Calculated properties

* K2Mn6O13 (C2/m, #12): r²SCAN computed gap between filled and empty bands at the mesh's k-points, which can be wider than the band gap (0 if under 0.1 eV) 0.00 eV
* Ti5Mn4Bi4 (R3m): GGA-PBE computed gap between filled and empty bands at the mesh's k-points, which can be wider than the band gap (0 if under 0.1 eV) 0.00 eV
* Cs4MnSn2O7 (P-1, #2): PBE+U computed gap between filled and empty bands at the mesh's k-points, which can be wider than the band gap (0 if under 0.1 eV) 0.78 eV
* Rb6FeNiO5 (Cm, #8): r²SCAN computed gap between filled and empty bands at the mesh's k-points, which can be wider than the band gap (0 if under 0.1 eV) 1.25 eV
* Tl2MnGaF7 (Imma, #74): r²SCAN computed gap between filled and empty bands at the mesh's k-points, which can be wider than the band gap (0 if under 0.1 eV) 2.42 eV
* KNaMnF4 (P4/mmm, #123): PBE+U computed gap between filled and empty bands at the mesh's k-points, which can be wider than the band gap (0 if under 0.1 eV) 2.75 eV
* Ba3VAlO6 (C2/c, #15): PBE+U computed gap between filled and empty bands at the mesh's k-points, which can be wider than the band gap (0 if under 0.1 eV) 1.83 eV
* MgMn7O12 (R-3, #148): PBE+U computed gap between filled and empty bands at the mesh's k-points, which can be wider than the band gap (0 if under 0.1 eV) 0.00 eV
* Mn2FeVO6 (P-1, #2): r²SCAN computed gap between filled and empty bands at the mesh's k-points, which can be wider than the band gap (0 if under 0.1 eV) 0.41 eV
* La4Os4Fe2O19 (I222): r²SCAN computed gap between filled and empty bands at the mesh's k-points, which can be wider than the band gap (0 if under 0.1 eV) 0.00 eV
* MnCoNi4O8 (F-43m, #216): PBE+U computed gap between filled and empty bands at the mesh's k-points, which can be wider than the band gap (0 if under 0.1 eV) 0.00 eV
* EuHfSSe2 (Pnma, #62): PBE+U computed gap between filled and empty bands at the mesh's k-points, which can be wider than the band gap (0 if under 0.1 eV) 0.89 eV
* RbCrSi3O8 (P-1, #2): r²SCAN computed gap between filled and empty bands at the mesh's k-points, which can be wider than the band gap (0 if under 0.1 eV) 1.68 eV
* Hf3ZrV2 (Fd-3m): GGA-PBE computed gap between filled and empty bands at the mesh's k-points, which can be wider than the band gap (0 if under 0.1 eV) 0.00 eV
* Zn2VO4 (Imma): r²SCAN computed gap between filled and empty bands at the mesh's k-points, which can be wider than the band gap (0 if under 0.1 eV) 0.71 eV
* V4TlMn3O12 (Im-3, #204): r²SCAN computed gap between filled and empty bands at the mesh's k-points, which can be wider than the band gap (0 if under 0.1 eV) 0.00 eV
* CsLiCrO3 (Cmcm, #63): PBE+U computed gap between filled and empty bands at the mesh's k-points, which can be wider than the band gap (0 if under 0.1 eV) 1.14 eV
* EuOs4P12 (Im-3, #204): PBE+U computed gap between filled and empty bands at the mesh's k-points, which can be wider than the band gap (0 if under 0.1 eV) 0.00 eV
* YFeVO4 (P21/m): PBE+U computed gap between filled and empty bands at the mesh's k-points, which can be wider than the band gap (0 if under 0.1 eV) 1.80 eV
* Ba3Ir2CrO9 (P63/mmc, #194): r²SCAN computed gap between filled and empty bands at the mesh's k-points, which can be wider than the band gap (0 if under 0.1 eV) 0.00 eV
* Gd2Fe17C (C2/m, #12): PBE+U computed gap between filled and empty bands at the mesh's k-points, which can be wider than the band gap (0 if under 0.1 eV) 0.00 eV
* Ho3CdNiS7 (P63): GGA-PBE (remark: 4f levels left out) computed gap between filled and empty bands at the mesh's k-points, which can be wider than the band gap (0 if under 0.1 eV) 0.00 eV
* Rb4MnO4 (P-1): PBE+U computed gap between filled and empty bands at the mesh's k-points, which can be wider than the band gap (0 if under 0.1 eV) 0.93 eV
* Tm2NiGa5Sn2 (P4mm, #99): GGA-PBE (remark: 4f levels left out) computed gap between filled and empty bands at the mesh's k-points, which can be wider than the band gap (0 if under 0.1 eV) 0.00 eV
* Ba2CoB2O6 (C2/m, #12): r²SCAN computed gap between filled and empty bands at the mesh's k-points, which can be wider than the band gap (0 if under 0.1 eV) 1.72 eV
* Ca4ZrCr3O12 (Cmmm): r²SCAN computed gap between filled and empty bands at the mesh's k-points, which can be wider than the band gap (0 if under 0.1 eV) 0.00 eV
* SrCoB3O7 (Cmme, #67): PBE+U computed gap between filled and empty bands at the mesh's k-points, which can be wider than the band gap (0 if under 0.1 eV) 1.24 eV
* KMnAl10O17 (R3m, #160): PBE+U computed gap between filled and empty bands at the mesh's k-points, which can be wider than the band gap (0 if under 0.1 eV) 0.00 eV
* CuSb2VO6 (P21/c, #14): r²SCAN computed gap between filled and empty bands at the mesh's k-points, which can be wider than the band gap (0 if under 0.1 eV) 0.79 eV
* Er4FeNi6Ga6 (Im-3m): GGA-PBE (remark: 4f levels left out) computed gap between filled and empty bands at the mesh's k-points, which can be wider than the band gap (0 if under 0.1 eV) 0.00 eV
* FeGe2V2O8 (P21/c, #14): r²SCAN computed gap between filled and empty bands at the mesh's k-points, which can be wider than the band gap (0 if under 0.1 eV) 0.14 eV
* K2Na2Mn3O6 (P-1, #2): r²SCAN computed gap between filled and empty bands at the mesh's k-points, which can be wider than the band gap (0 if under 0.1 eV) 0.30 eV